| compound | symmetry | case | method | volume [Å³/atom] |
|---|---|---|---|---|
| Co4NiSi10 | C2/m | -3.6% uniaxial strain along [010] | GFN1-xTB (tight binding) | 13.8 |
| rhombohedral Cu1 Ga1 Se4 Zn2 | R3m | - | r²SCAN | 22.7 |
| Ba2ZrPbO6 | P4/mmm | +1.5% biaxial strain in the (001) plane | PET-OMAD-S+D3(BJ) (machine-learned potential) | 15.2 |
| orthorhombic Cd2 Cr1 O6 P1 | Cmcm | - | PBE+U | 15.3 |
| rhombohedral Li2 Nb1 O6 Ta1 | R3 | -1.2% equibiaxial strain in (0001) | PET-OMAD-S (machine-learned potential) | 10.3 |
| orthorhombic Al1 As2 B3 N2 | Pmm2 | - | rev-vdW-DF2 | 13.6 |
| orthorhombic ordered Hf0.5Ti1.5N | Amm2 | +0.5% equibiaxial strain in (010) | PET-OMAD-S (machine-learned potential) | 12.9 |
| GeSiO4 | Cmmm | -1% biaxial strain in the (001) plane | GGA-PBEsol | 8.5 |